DFT results

| crystal | symmetry | method | result |
|---|---|---|---|
| YbBe13 | Fm-3c | r²SCAN | mean atoms-in-molecules (AIM) basin volume for Yb 14.7 Å3; mean atoms-in-molecules (AIM) basin volume for Be 9.0 Å3 |
| SnAu2La | P63/mmc | r²SCAN | Sn 5s orbital occupancy per atom 1.5; occupied Sn 5s band center relative to the Fermi level -7.21 eV; Sn 5p orbital occupancy per atom 3.0; occupied Sn 5p band center relative to the Fermi level -2.54 eV |
| Y2MgCu2 | Cmmm | r²SCAN | mean atoms-in-molecules (AIM) basin volume for Y 18.6 Å3; mean atoms-in-molecules (AIM) basin volume for Mg 21.0 Å3; mean atoms-in-molecules (AIM) basin volume for Cu 25.6 Å3 |
| In5PtLa | P4/mmm | r²SCAN | unscreened free-electron (Drude) plasma energy 5.28 eV; smallest eigenvalue of the unscreened plasma frequency tensor 4.40 eV; lowest plasmon excitation energy 11.95 eV; plasmonic figure of merit −ε′/ε″ at 633 nm 0.36; α_s (opaque sample) 36 %; T_vis of a 10 nm film 21 % |
| InAg3La3 | C2/m | r²SCAN | product of resistivity and electron mean free path along the least favourable axis 35.2 ×10⁻¹⁶ Ω m²; current spin polarization -6 % |
| AmFrPo2 | R-3m | r²SCAN+rVV10 | mean atoms-in-molecules (AIM) basin volume for Fr 46.7 Å3; mean atoms-in-molecules (AIM) basin volume for Am 24.8 Å3; mean atoms-in-molecules (AIM) basin volume for Po 53.4 Å3 |
| PtPd2Rh | P4/mmm | r²SCAN | ⟨q_Bader⟩(Rh) 0.10 e; ⟨q_Bader⟩(Pd) 0.04 e; ⟨q_Bader⟩(Pt) -0.17 e |
| Co4La2Sr2Ba4O15 | Cc | r²SCAN+U | VBM offset between the two spin channels 0.05 eV; absolute difference between majority- and minority-spin CBM energies 0.07 eV |